formula, space group, functional, remark, ΔHf [eV atom⁻¹]
tetragonal NaCuHgSiS4, I-4, r2SCAN, -, -0.7
trigonal CdHg2Te3, P-3m1, BLYP, -, -0.2
hexagonal Ti4Al3, P6/mmm, OFR2, doubtful: it includes the strain energy of another functional's geometry, -0.4
rhombohedral Sn3AsO4F3, R3, PBEsol, -, -1.7
monoclinic Ti2VMoC4, C2/m, r2SCAN+D3(BJ), -, -0.7
tetragonal Ca2CrO4, I4/mmm, r2SCAN, -, -2.8
rhombohedral InCuO, R-3m, MACE-MPA-0 (machine-learned potential), doubtful: it relaxed to a cell whose proportions differ from the given one's by over 8%, -0.5
orthorhombic V2Pd3Pt3, Pmmm, HSE06, -, -0.5
orthorhombic CoMn, Pnma, r2SCAN+rVV10, -, 0.3
monoclinic Pd6Mn5Fe, C2/m, PBEsol, "not the ground state; doubtful: the run may have ended in a false, metastable or unconverged electronic or spin state", 0.0
tetragonal Ni5InAs, P4/mmm, LDA, doubtful: it includes the strain energy of another functional's geometry, -0.2
rhombohedral Al3MoC4, R-3m, PBEsol, -, 0.3